Computed values

Calculations on CsLaBe4N4 in P4/mbm with DFT-HSE06 yield a theoretical energy band gap of 1.8 eV.